{"formula": "bare TiN(100)", "case": "reaction LaCp3 → C15H14La* + H* (by C-H scission, with the H going to the surface's N; LaCp3 = tris(cyclopentadienyl)lanthanum), 1.16 nm² cell, gas at 10 Pa", "xc": "transition-state theory on optB88-vdW//r2SCAN+rVV10", "remark": "r2SCAN+rVV10 missed its lab check on sticking probabilities; the product can fall back, so it assumes a further step that takes 1 s; with estimated vibrations", "log10 of the net rate per site in s⁻¹, ignoring competing reactions (150 °C)": -8.1, "log10 of the net rate per site in s⁻¹, ignoring competing reactions (250 °C)": -9.1, "log10 of the net rate per site in s⁻¹, ignoring competing reactions (350 °C)": -9.9, "log10 of the net rate per site in s⁻¹, ignoring competing reactions (450 °C)": -10.4}